Simulation summary

Within HSEsol, hexagonal FeSe (space group P63/mmc) is found to have a calculated VBM–CBM gap of 0.0 eV.

Within r²SCAN+rVV10, trigonal WAlInS6 (space group P-31c) is found to have a calculated VBM–CBM gap of 0.0 eV.

Within TASK, HfTa2S2Se4 (space group P3m1) (+4.5% biaxial strain in the (0001) plane) is found to have a calculated VBM–CBM gap of 0.0 eV.

Within LDA+U, Cu2NiO2 (space group C2/c) (spins up-up-down-down) is found to have a calculated VBM–CBM gap of 0.9 eV.